DFT results

Crystal & Space group & System & Method & Remark & Result \\
\hline
cassiterite (SnO$_2$) & - & H atom occupying an O lattice site & DD-RSH-CAM & - & distance between H and its nearest neighbor Sn in the +1 charge state 2.13 Å; magnitude of the H displacement from its lattice site for defect charge +1 0.02 Å \\
romarchite (SnO) & - & H interstitial & HSE06 & this charge state isn't settled & distance between H and its nearest neighbor Sn in the +1 charge state 1.71 Å \\
Zn2SnO4 & P4122 & H on O's site, on the 8d site with 3 Zn + 1 Sn neighbours at a mean 2.04 Å & DD-RSH-CAM & - & distance between H and its nearest neighbor Sn in the +1 charge state 1.94 Å; magnitude of the H displacement from its lattice site for defect charge +1 0.19 Å \\